Relaxed structures from a DFT study of Zn on Ga's site at the Ga core of the Lomer edge dislocation in GaAs (F-43m)

They can include metastable forms and reference structures, such as a clean host or a free molecule. Learned potentials proposed many of the starting structures, and made any amorphous part.

The defect in the dipole's cell (As280Ga279Zn, charge +1), relaxed in r2SCAN:
560
Lattice="19.9079 -20.1493 -2.0116 19.9108 20.1493 1.9971 0 0 16.0337" pbc="T T T"
Ga 9.369 -1.171 -0.069
Ga 11.804 -1.166 -0.062
Ga 19.953 -17.998 -0.01
As 22.046 -16.566 -0.01
As 18.073 -16.511 -0.009
Ga 24.433 -12.284 -0.01
Ga 20.443 -12.248 -0.009
Ga 16.55 -12.145 -0.008
Ga 12.632 -11.981 -0.006
As 26.514 -10.884 -0.011
As 18.532 -10.753 -0.008
As 22.454 -10.81 -0.01
As 10.615 -10.676 -0.007
As 14.641 -10.683 -0.009
Ga 8.627 -6.682 -0.007
Ga 12.6 -6.684 -0.007
Ga 16.51 -6.57 -0.01
Ga 20.375 -6.477 -0.01
Ga 24.382 -6.469 -0.011
Ga 28.47 -6.376 -0.012
Ga 32.583 -6.374 -0.013
As 10.615 -5.369 -0.011
As 6.72 -5.234 -0.019
As 14.507 -5.234 -0.022
As 18.36 -5.037 -0.012
As 22.321 -5.026 -0.01
As 26.358 -4.973 -0.012
As 34.693 -4.971 -0.013
As 30.526 -4.851 -0.013
Ga 5.566 -0.798 -0.028
Ga 15.681 -0.804 -0.019
Ga 1.546 -0.731 -0.002
Ga 19.695 -0.738 -0.011
Ga 23.73 -0.697 -0.01
Ga 37.324 -0.694 -0.015
Ga 27.82 -0.62 -0.011
Ga 33.233 -0.618 -0.013
As 8.802 -2.558 1.916
As 12.422 -2.561 1.901
Zn 8.258 1.967 1.946
Ga 13.006 1.992 1.944
As 19.55 -19.399 1.995
Ga 18.294 -15.095 1.995
Ga 22.261 -15.137 1.991
As 20.329 -13.671 1.995
As 24.346 -13.73 1.998
As 16.477 -13.52 1.997
Ga 18.536 -9.362 1.997
Ga 22.459 -9.367 1.994
Ga 26.504 -9.394 1.992
Ga 30.526 -9.397 1.991
Ga 10.614 -9.34 1.999
Ga 14.636 -9.344 1.995
As 8.601 -8.027 1.994
As 12.629 -8.03 1.992
As 16.58 -7.934 1.996
As 20.473 -7.899 1.995
As 24.467 -7.928 1.993
As 28.512 -7.872 1.992
Ga 10.608 -4.094 2.026
Ga 6.794 -3.882 1.985
Ga 14.429 -3.888 1.983
Ga 18.174 -3.631 1.992
Ga 22.137 -3.597 1.994
Ga 26.224 -3.519 1.993
Ga 34.831 -3.516 1.991
Ga 30.527 -3.359 1.992
As 5.11 -2.199 1.986
As 16.119 -2.209 1.984
As 20.052 -2.145 1.993
As 24.06 -2.115 1.994
As 36.992 -2.113 1.989
As 28.224 -2.021 1.993
As 32.828 -2.02 1.991
Ga 4.089 2.137 1.992
Ga 17.176 2.115 1.986
Ga 21.192 2.15 1.994
Ga 25.129 2.207 1.994
Ga 35.924 2.207 1.989
Ga 28.792 2.682 1.992
Ga 32.259 2.682 1.991
As 10.65 3.13 1.991
As 6.273 3.456 2
As 14.996 3.481 1.995
As 19.099 3.59 1.996
As 23.069 3.639 1.995
As 26.77 3.933 1.993
As 34.281 3.933 1.991
As 30.525 4.279 1.992
Ga 8.605 7.717 1.998
Ga 12.637 7.734 1.996
Ga 16.708 7.872 1.997
Ga 20.7 7.902 1.996
Ga 24.592 8.006 1.993
Ga 28.509 8.168 1.992
As 10.617 9.249 1.999
As 14.633 9.276 1.998
As 18.688 9.339 1.997
As 22.609 9.397 1.994
As 26.501 9.467 1.991
Ga 24.629 13.58 1.992
Ga 16.764 13.685 1.998
Ga 20.767 13.674 1.995
As 18.822 15.127 1.996
As 22.78 15.113 1.993
Ga 19.952 -18 4
As 22.045 -16.561 3.998
As 18.074 -16.51 4
Ga 24.432 -12.279 3.998
Ga 20.443 -12.249 3.999
Ga 16.549 -12.145 4.001
Ga 12.633 -11.982 4.002
As 26.514 -10.883 3.996
As 18.533 -10.754 4.001
As 22.453 -10.808 4
As 10.615 -10.679 4.003
As 14.641 -10.682 4.001
Ga 8.604 -6.705 4.004
Ga 12.624 -6.709 4.002
Ga 16.512 -6.569 4.001
Ga 20.377 -6.479 3.999
Ga 24.383 -6.47 3.997
Ga 28.47 -6.376 3.996
Ga 32.582 -6.374 3.996
As 10.616 -5.424 4.002
As 6.721 -5.226 4.002
As 14.506 -5.228 4.001
As 18.361 -5.037 3.999
As 22.322 -5.026 3.999
As 26.358 -4.973 3.997
As 34.693 -4.971 3.995
As 30.526 -4.851 3.996
Ga 8.732 -1.462 4.021
Ga 12.464 -1.466 3.998
Ga 5.501 -0.822 4.01
Ga 15.748 -0.828 4
Ga 1.534 -0.737 4.005
Ga 19.708 -0.744 4
Ga 23.733 -0.698 3.998
Ga 37.322 -0.695 3.993
Ga 27.821 -0.62 3.997
Ga 33.232 -0.618 3.995
As 7.684 0.626 3.97
As 13.52 0.634 3.992
As 3.66 0.72 3.996
As 17.578 0.719 3.999
As 21.592 0.751 3.999
As 25.624 0.819 3.999
As 35.428 0.82 3.993
As 29.282 1.345 3.997
As 31.769 1.346 3.996
Ga 10.642 4.651 3.981
Ga 6.395 4.908 3.975
Ga 14.827 4.927 4
Ga 18.883 5.014 4
Ga 22.849 5.054 3.999
Ga 26.678 5.305 3.997
Ga 34.374 5.305 3.995
Ga 30.526 5.577 3.996
As 8.585 6.209 3.999
As 12.659 6.236 4.007
As 16.796 6.418 4.002
As 20.813 6.479 4
As 24.664 6.631 3.997
As 28.516 6.836 3.997
As 32.536 6.836 3.995
Ga 14.642 10.764 4.002
Ga 18.684 10.784 4.001
Ga 22.605 10.788 3.999
Ga 26.505 10.808 3.995
As 16.678 12.226 4.002
As 24.56 12.215 3.997
As 12.63 12.279 4.003
As 20.667 12.251 3.999
Ga 22.974 16.526 3.995
Ga 19.011 16.558 4
As 21.092 18.008 3.997
As 19.551 -19.4 6.004
Ga 18.294 -15.096 6.004
Ga 22.259 -15.139 6.003
As 20.329 -13.671 6.004
As 24.347 -13.733 6.002
As 16.477 -13.52 6.006
Ga 18.536 -9.362 6.004
Ga 22.458 -9.366 6.003
Ga 26.504 -9.394 6.001
Ga 30.525 -9.397 6
Ga 10.615 -9.341 6.007
Ga 14.636 -9.344 6.008
As 8.601 -8.028 6.013
As 12.629 -8.03 6.012
As 16.58 -7.934 6.006
As 20.473 -7.898 6.005
As 24.467 -7.928 6.002
As 28.512 -7.872 6.001
Ga 10.618 -4.105 5.984
Ga 6.792 -3.893 6.025
Ga 14.431 -3.889 6.019
Ga 18.176 -3.632 6.007
Ga 22.137 -3.598 6.003
Ga 26.224 -3.519 6.001
Ga 34.829 -3.517 5.999
Ga 30.527 -3.359 6
As 5.101 -2.216 6.016
As 16.121 -2.21 6.015
As 20.053 -2.145 6.006
As 24.06 -2.115 6.003
As 36.99 -2.114 5.998
As 28.224 -2.021 6.001
As 32.827 -2.021 5.999
Ga 8.165 1.895 6.035
Ga 4.06 2.106 6.012
Ga 17.17 2.111 6.013
Ga 21.189 2.149 6.005
Ga 25.128 2.207 6.003
Ga 35.924 2.207 5.997
Ga 28.791 2.682 6.001
Ga 32.259 2.682 6
As 10.607 3.128 6.008
As 6.245 3.478 6.003
As 14.979 3.479 6.006
As 19.093 3.589 6.005
As 23.066 3.639 6.004
As 26.769 3.934 6.001
As 34.282 3.933 5.999
As 30.525 4.279 6
Ga 8.604 7.718 6
Ga 12.637 7.735 6.009
Ga 16.708 7.872 6.006
Ga 20.699 7.901 6.004
Ga 24.592 8.005 6.002
Ga 28.508 8.167 6.001
As 10.616 9.249 6.007
As 14.633 9.276 6.008
As 18.687 9.339 6.005
As 22.608 9.395 6.002
As 26.501 9.468 6.002
Ga 24.628 13.581 6.002
Ga 16.763 13.685 6.006
Ga 20.766 13.673 6.003
As 18.822 15.126 6.004
As 22.779 15.113 6
As 8.806 -2.58 6.106
As 12.423 -2.561 6.097
Ga 13.009 1.954 6.051
Ga 19.95 -18.001 8.009
As 22.043 -16.561 8.008
As 18.073 -16.51 8.009
Ga 24.434 -12.282 8.007
Ga 20.443 -12.248 8.008
Ga 16.55 -12.146 8.01
Ga 12.632 -11.981 8.011
As 26.512 -10.881 8.006
As 18.533 -10.753 8.01
As 22.455 -10.81 8.007
As 10.615 -10.676 8.013
As 14.641 -10.684 8.012
Ga 8.628 -6.686 8.015
Ga 12.604 -6.689 8.015
Ga 16.511 -6.57 8.012
Ga 20.375 -6.477 8.009
Ga 24.383 -6.469 8.006
Ga 28.47 -6.375 8.005
Ga 32.582 -6.374 8.004
As 10.618 -5.375 8.023
As 6.719 -5.24 8.028
As 14.507 -5.234 8.025
As 18.36 -5.037 8.012
As 22.322 -5.026 8.008
As 26.358 -4.973 8.006
As 34.692 -4.971 8.004
As 30.525 -4.851 8.005
Ga 5.527 -0.825 8.025
Ga 15.69 -0.813 8.021
Ga 1.533 -0.74 8.016
Ga 19.697 -0.739 8.01
Ga 23.73 -0.697 8.007
Ga 37.322 -0.696 8.002
Ga 27.82 -0.62 8.006
Ga 33.232 -0.619 8.004
As 7.72 0.537 8.036
As 13.494 0.549 8.021
As 3.668 0.703 8.015
As 17.558 0.705 8.011
As 21.587 0.75 8.008
As 25.623 0.82 8.007
As 35.428 0.821 8.002
As 29.282 1.346 8.005
As 31.768 1.346 8.004
Ga 10.614 4.651 8.018
Ga 6.403 4.915 8.011
Ga 14.824 4.924 8.013
Ga 18.881 5.014 8.01
Ga 22.848 5.054 8.008
Ga 26.678 5.305 8.006
Ga 34.374 5.305 8.003
Ga 30.526 5.577 8.004
As 8.58 6.221 8.012
As 12.65 6.226 8.012
As 16.793 6.417 8.01
As 20.812 6.478 8.008
As 24.663 6.63 8.006
As 28.515 6.836 8.006
As 32.536 6.836 8.004
Ga 14.642 10.764 8.012
Ga 18.683 10.784 8.009
Ga 22.604 10.787 8.006
Ga 26.505 10.807 8.008
As 16.678 12.226 8.011
As 24.56 12.214 8.006
As 12.63 12.279 8.012
As 20.667 12.25 8.008
Ga 22.963 16.514 8.011
Ga 19.008 16.556 8.009
As 21.089 18.006 8.007
Ga 9.39 -1.188 8.07
Ga 11.821 -1.177 8.069
As 19.552 -19.401 10.013
Ga 18.293 -15.096 10.014
Ga 22.259 -15.138 10.014
As 20.329 -13.671 10.012
As 24.346 -13.733 10.012
As 16.477 -13.519 10.015
Ga 18.535 -9.36 10.014
Ga 22.457 -9.365 10.011
Ga 26.503 -9.393 10.012
Ga 30.525 -9.396 10.01
Ga 10.615 -9.337 10.017
Ga 14.632 -9.338 10.015
As 8.606 -8.021 10.02
As 12.627 -8.024 10.018
As 16.579 -7.933 10.017
As 20.472 -7.898 10.013
As 24.466 -7.928 10.011
As 28.512 -7.871 10.009
Ga 10.616 -4.03 10.023
Ga 6.83 -3.86 10.021
Ga 14.394 -3.854 10.02
Ga 18.168 -3.622 10.015
Ga 22.135 -3.595 10.012
Ga 26.223 -3.518 10.01
Ga 34.829 -3.516 10.008
Ga 30.527 -3.359 10.009
As 8.789 -2.522 10.027
As 12.438 -2.512 10.024
As 5.106 -2.216 10.023
As 16.116 -2.207 10.019
As 20.052 -2.144 10.013
As 24.06 -2.115 10.011
As 36.99 -2.114 10.006
As 28.224 -2.021 10.01
As 32.827 -2.02 10.008
Ga 8.178 1.925 10.033
Ga 13.038 1.934 10.029
Ga 4.052 2.103 10.023
Ga 17.175 2.109 10.016
Ga 21.19 2.15 10.013
Ga 25.128 2.207 10.012
Ga 35.924 2.207 10.006
Ga 28.792 2.682 10.01
Ga 32.259 2.682 10.008
As 10.613 3.119 10.02
As 6.237 3.476 10.02
As 14.988 3.478 10.016
As 19.096 3.589 10.013
As 23.067 3.639 10.012
As 26.769 3.934 10.01
As 34.282 3.933 10.008
As 30.525 4.279 10.009
Ga 8.601 7.723 10.02
Ga 12.632 7.729 10.018
Ga 16.706 7.872 10.014
Ga 20.698 7.901 10.012
Ga 24.592 8.005 10.011
Ga 28.509 8.168 10.01
As 10.615 9.249 10.017
As 14.629 9.273 10.015
As 18.686 9.339 10.013
As 22.607 9.396 10.011
As 26.501 9.467 10.013
Ga 24.627 13.575 10.014
Ga 16.763 13.686 10.014
Ga 20.764 13.67 10.013
As 18.821 15.126 10.013
As 22.777 15.107 10.015
Ga 19.951 -18 12.018
As 22.043 -16.561 12.017
As 18.073 -16.511 12.017
Ga 24.431 -12.278 12.016
Ga 20.442 -12.249 12.017
Ga 16.548 -12.143 12.019
Ga 12.632 -11.981 12.019
As 26.513 -10.882 12.015
As 18.532 -10.753 12.017
As 22.453 -10.808 12.014
As 10.615 -10.677 12.02
As 14.639 -10.68 12.019
Ga 8.629 -6.676 12.021
Ga 12.603 -6.679 12.018
Ga 16.501 -6.559 12.018
Ga 20.372 -6.475 12.016
Ga 24.381 -6.468 12.015
Ga 28.47 -6.376 12.014
Ga 32.582 -6.374 12.012
As 10.618 -5.371 12.019
As 6.724 -5.227 12.02
As 14.502 -5.22 12.02
As 18.357 -5.034 12.018
As 22.32 -5.025 12.016
As 26.357 -4.973 12.014
As 34.693 -4.971 12.012
As 30.525 -4.851 12.013
Ga 9.389 -1.229 12.024
Ga 11.824 -1.221 12.022
Ga 5.541 -0.819 12.023
Ga 15.676 -0.807 12.019
Ga 1.537 -0.739 12.025
Ga 19.693 -0.737 12.017
Ga 23.729 -0.696 12.015
Ga 37.323 -0.695 12.011
Ga 27.82 -0.62 12.014
Ga 33.232 -0.618 12.012
As 7.738 0.53 12.017
As 13.477 0.54 12.023
As 3.671 0.701 12.026
As 17.555 0.703 12.017
As 21.586 0.749 12.016
As 25.623 0.819 12.016
As 35.428 0.82 12.01
As 29.282 1.345 12.014
As 31.769 1.346 12.012
Ga 10.616 4.643 12.031
Ga 6.402 4.914 12.03
Ga 14.826 4.923 12.021
Ga 18.881 5.014 12.017
Ga 22.848 5.054 12.017
Ga 26.678 5.305 12.014
Ga 34.373 5.305 12.012
Ga 30.526 5.577 12.013
As 8.581 6.218 12.024
As 12.65 6.224 12.021
As 16.793 6.418 12.018
As 20.812 6.479 12.017
As 24.664 6.631 12.016
As 28.516 6.837 12.014
As 32.536 6.836 12.012
Ga 14.642 10.765 12.018
Ga 18.683 10.784 12.018
Ga 22.604 10.787 12.016
Ga 26.511 10.813 12.015
As 16.678 12.226 12.018
As 20.667 12.249 12.017
As 24.559 12.212 12.018
As 12.63 12.279 12.02
Ga 22.968 16.521 12.018
Ga 19.008 16.556 12.018
As 21.088 18.005 12.017
As 19.554 -19.401 14.021
Ga 18.293 -15.096 14.021
Ga 22.26 -15.137 14.023
As 20.328 -13.671 14.02
As 24.345 -13.729 14.015
As 16.477 -13.52 14.022
Ga 18.535 -9.361 14.021
Ga 22.458 -9.366 14.019
Ga 26.503 -9.394 14.019
Ga 30.526 -9.397 14.017
Ga 10.615 -9.335 14.023
Ga 14.63 -9.336 14.023
As 8.606 -8.02 14.023
As 12.625 -8.02 14.022
As 16.579 -7.933 14.019
As 20.472 -7.898 14.02
As 24.466 -7.928 14.019
As 28.512 -7.872 14.018
Ga 10.618 -4.031 14.017
Ga 6.828 -3.857 14.018
Ga 14.392 -3.85 14.019
Ga 18.166 -3.621 14.02
Ga 22.135 -3.595 14.019
Ga 26.223 -3.518 14.018
Ga 34.83 -3.516 14.016
Ga 30.527 -3.358 14.017
As 8.791 -2.529 14.016
As 12.436 -2.508 14.022
As 5.106 -2.212 14.024
As 16.115 -2.205 14.02
As 20.051 -2.144 14.02
As 24.06 -2.115 14.019
As 36.99 -2.113 14.015
As 28.224 -2.021 14.018
As 32.827 -2.02 14.016
Ga 8.151 1.886 14.036
Ga 13.028 1.94 14.015
Ga 4.055 2.105 14.032
Ga 17.174 2.111 14.019
Ga 21.19 2.15 14.02
Ga 25.128 2.207 14.02
Ga 35.924 2.207 14.014
Ga 28.792 2.682 14.018
Ga 32.259 2.682 14.017
As 10.61 3.113 14.031
As 6.237 3.475 14.033
As 14.988 3.476 14.023
As 19.096 3.589 14.021
As 23.067 3.639 14.02
As 26.769 3.934 14.018
As 34.281 3.933 14.016
As 30.525 4.279 14.017
Ga 8.603 7.718 14.033
Ga 12.638 7.736 14.021
Ga 16.709 7.873 14.021
Ga 20.699 7.901 14.021
Ga 24.594 8.008 14.019
Ga 28.509 8.169 14.018
As 10.616 9.249 14.025
As 14.634 9.277 14.021
As 18.688 9.34 14.022
As 22.608 9.396 14.02
As 26.503 9.47 14.019
Ga 24.637 13.586 14.018
Ga 16.763 13.685 14.023
Ga 20.766 13.673 14.021
As 18.822 15.126 14.022
As 22.779 15.11 14.021
As 7.716 0.553 16.049
As 13.488 0.555 16.022
As 3.679 0.704 16.038
As 17.557 0.705 16.023
As 21.587 0.749 16.024
As 25.623 0.819 16.024
As 35.429 0.82 16.019
As 29.282 1.345 16.022
As 31.769 1.346 16.021
Ga 10.642 4.651 16.035
Ga 14.832 4.928 16.023
Ga 18.884 5.014 16.024
Ga 22.85 5.055 16.024
Ga 26.679 5.305 16.023
Ga 34.373 5.305 16.02
Ga 30.526 5.577 16.021
As 8.584 6.209 16.032
As 12.661 6.236 16.022
As 16.799 6.42 16.025
As 20.814 6.479 16.025
As 24.665 6.631 16.022
As 28.516 6.836 16.022
As 32.536 6.836 16.02
Ga 14.643 10.764 16.027
Ga 18.684 10.785 16.026
Ga 22.606 10.789 16.023
Ga 26.511 10.814 16.023
As 16.678 12.226 16.027
As 24.561 12.215 16.021
As 12.631 12.28 16.028
As 20.668 12.251 16.025
Ga 22.972 16.525 16.021
Ga 19.01 16.558 16.026
As 21.09 18.007 16.027
Ga 6.392 4.907 16.056
